With PET-OMat-S (machine-learned potential), we obtain for monoclinic hafnium zirconium nitride HfZrN$_2$ (space group C2/m) an enthalpy of formation of -1.82 eV per atom.

With SevenNet-l3i5 (machine-learned potential), we obtain for tetragonal sodium scandium tin oxide NaScSn$_2$O$_6$ (space group I$\bar{4}$2m) an enthalpy of formation of -1.95 eV per atom.

With PBE, we obtain for trigonal cobalt silicide CoSi$_2$ (space group P$\bar{3}$m1) an enthalpy of formation of -0.16 eV per atom. Measurements on CoSi2 (Fm-3m) find a formation enthalpy of -102.9 kJ/mol.

Calculations on YGa3Al2N6 (space group P3m1) with PET-OMAD-S (machine-learned potential) yield an enthalpy of formation of -0.95 eV per atom.

Calculations on hexagonal tungsten molybdenum selenide W$_3$MoSe$_8$ (space group P$\bar{6}$m2) with rev-vdW-DF2 yield an enthalpy of formation of -0.58 eV per atom.

Calculations on trigonal lithium zirconium selenide LiZr$_3$Se$_6$ (space group P$\bar{3}$m1) with PBE+D3(BJ) yield an enthalpy of formation of -1.38 eV per atom.

Calculations on rhombohedral Mg$_2$LaPt$_9$ intermetallic (space group R$\bar{3}$m) with PBEsol yield an enthalpy of formation of -0.63 eV per atom.

Calculations on WMoSSe3 (space group P3m1) with PBEsol (remark: doubtful: it includes the strain energy of another functional's geometry) yield an enthalpy of formation of -0.73 eV per atom.